{"formula": "cubic TiFe4In", "sg": "No. 216", "case": "under biaxial strain of +1.6% in the (111) plane", "xc": "MACE-MPA-0 (machine-learned potential)", "strain energy [meV atom⁻¹]": 5.821, "average in-plane normal stress (+ tensile, − compressive) [GPa]": 4.207}
{"formula": "orthorhombic Mg4Mo3WN8", "sg": "No. 44", "case": "under biaxial strain of -2% in the (001) plane", "xc": "MACE-MPA-0 (machine-learned potential)", "strain energy [meV atom⁻¹]": 10.38, "average in-plane normal stress (+ tensile, − compressive) [GPa]": -8.422}